1. GaAs, doped with 10^20.7 cm⁻³ Be, grown at 1000 °C with anion share 0.65 and 10^−1 bar of hydrogen, annealed at 550 °C: VASP (PBEsol with hybrid band edges) (remark: in holes, at the solubility limit) log₁₀ of the upper limit on doping in cm⁻³ 20.35
2. 4H-SiC grown at T = 2200 °C with anion share 0.8 and doped with Al to 10^17.9 cm^-3: our DFT code (r2SCAN) (remark: in holes, at the solubility limit) log₁₀ of the upper limit on doping in cm⁻³ 20.62
3. SnSe with 10^19.3 thallium dopant atoms per cubic centimetre, synthesized at 490 °C with the anion share set to 1: VASP (PBEsol) (remark: in holes, at the solubility limit) log₁₀ of the upper limit on doping in cm⁻³ 20.87
4. ZnTe, doped with 10^18.8 cm⁻³ P and 10^17.5 cm⁻³ S, grown at 1000 °C with anion share 0.1: VASP (PBEsol with hybrid band edges) (remark: in holes, at the solubility limit) log₁₀ of the upper limit on doping in cm⁻³ 19.42
5. gallium-doped germanium with a dopant concentration of 10^20.25 cm⁻³, grown at 900 °C under a hydrogen partial pressure of 10^0 bar and subsequently annealed at 725 °C: HSE (25% exact exchange in Si, 33% in Ge) defect energies with mass action (remark: in holes, at the solubility limit) log₁₀ of the upper limit on doping in cm⁻³ 20.72
6. WS₂ with 10^20.27 niobium dopant atoms per cubic centimetre, synthesized at 1100 °C with the anion share set to 0.8: VASP (PBEsol with hybrid band edges) (remark: in holes, at the solubility limit) log₁₀ of the upper limit on doping in cm⁻³ 20.50